Computed values

| Compound | Symmetry | System | Functional | Calculated electronic band gap [eV] |
|---|---|---|---|---|
| Cu$_{2}$NiPd | R$\bar{3}$m | (10$\bar{1}$0) slab, film 5.2 angstroms in thickness | HISS | 0.0 |